DFT results

hexagonal LaScO3 (lanthanum scandate) (P63/mmc)
functional: r2SCAN + SOC
valence-band spin splitting: 0.00 meV
k-linear spin-splitting coefficient of the valence band: 0.00 eV Å
conduction-band spin splitting: 0.00 meV
linear spin-splitting coefficient of the conduction band: 0.00 eV Å

trigonal ErSrIO6 (P-31c)
functional: r2SCAN
energy offset between the first and second valence bands: 0.00 eV

monoclinic bismuth ruthenium oxide Bi2RuO5 (P21/c)
functional: r2SCAN
shear modulus G: 31.7 GPa
Young's modulus of elasticity: 83.4 GPa
Poisson's ratio: 0.31
density: 8.44 g/cm^3
bulk modulus (K): 73.6 GPa
Ranganathan–Ostoja-Starzewski anisotropy index: 0.97

Mg2SeBr2 (R-3m)
functional: r2SCAN+rVV10 shifted to the HSE06 gap
refractive index extrapolated to infinite wavelength: 2.05
ion-clamped dielectric constant: 4.20
refractive index n (λ = 589 nm): 2.11
optical anisotropy Δn in the long-wavelength limit: 0.037
birefringence at a wavelength of 589 nm: 0.047
constringence: 25

Zr3CoCu2 (Cmmm)
functional: r2SCAN
logarithmic volume derivative of the magnetic moment: 1.67
bulk modulus (K): 125 GPa

Y13Sc3 (Amm2)
functional: r2SCAN
orbital-resolved DOS at E_F for Y 4d (eV⁻¹ per Y atom): 0.74
orbital-resolved DOS at E_F for Sc 3d (eV⁻¹ per Sc atom): 0.80

Yb2(C3H2O6)3·6H2O (R32)
functional: r2SCAN+rVV10
Yb spin moment magnitude (with SOC): 0.88 Bohr magnetons
net spin magnetisation including spin-orbit coupling: 1.83 μB per formula unit

NaPrTiO4 (P4/nmm)
functional: HSE06
remark: 4f levels left out
calculated smallest direct gap: 4.36 eV

orthorhombic Ta4Mo3Fe intermetallic (Pmmm)
functional: r2SCAN
remark: metallic, and in good metals electrons carry most of the heat
B/G: 2.35
longitudinal speed of sound: 5.08 km/s
transverse acoustic velocity: 2.65 km/s
Debye-averaged speed of sound: 2.96 km/s
Debye temperature θ_D: 349 K
glass limit of κ_lat: 0.90 W/(m K)

CuNiF2 (R-3m)
functional: r2SCAN+U+rVV10
ε″ (interband, 0.5 eV): 0.01
ε″ (interband, 0.75 eV): 1.0
ε″ (interband, 1 eV): 2.8
ε″ (interband, 1.25 eV): 2.9
ε″ (interband, 1.5 eV): 2.9
ε″ (interband, 2 eV): 3.2

Ba4GaBr3 (P2/c)
functional: r2SCAN+rVV10
bare plasma frequency ω_pl: 1.34 eV
RMS Fermi velocity: 2.29 ×10⁵ m/s
ρ_0 × λ: 72.1 ×10⁻¹⁶ Ω m²
minimum unscreened plasma frequency: 1.27 eV
maximum plasma frequency: 1.42 eV
ρ_0λ along the best axis: 67.1 ×10⁻¹⁶ Ω m²

tetragonal Mg3In12Bi intermetallic (P4/mmm)
functional: r2SCAN
ε″ (interband, 0.5 eV): 209
ε″ (interband, 0.75 eV): 124
ε″ (interband, 1 eV): 98
ε″ (interband, 1.25 eV): 57
ε″ (interband, 1.5 eV): 37
ε″ (interband, 2 eV): 16

shandite-type Pb2Pd3Se2
functional: r2SCAN
electron occupation of the 4p subshell per selenium atom: 4.4
occupied Se 4p band centre relative to E_F: -3.50 eV

triclinic Mg4Ga2Al intermetallic (P-1)
functional: r2SCAN
orbital-resolved DOS at E_F for Ga 4s (eV⁻¹ per Ga atom): 0.12
orbital-resolved DOS at E_F for Ga 4p (eV⁻¹ per Ga atom): 0.37
orbital-resolved DOS at E_F for Al 3p (eV⁻¹ per Al atom): 0.37

orthorhombic MoAl6 intermetallic (Cmcm)
functional: r2SCAN
perceptual lightness L*: 78
CIELAB a* (+ red, − green): 1
b* (CIELAB color): -2
C*_ab: 2

V2Ru3Ir3 (Pm)
functional: r2SCAN
bare plasma frequency ω_pl: 4.14 eV
RMS Fermi velocity: 3.25 ×10⁵ m/s
ρ_0 × λ: 10.7 ×10⁻¹⁶ Ω m²
minimum unscreened plasma frequency: 3.77 eV
maximum plasma frequency: 4.71 eV
ρ_0λ along the best axis: 8.50 ×10⁻¹⁶ Ω m²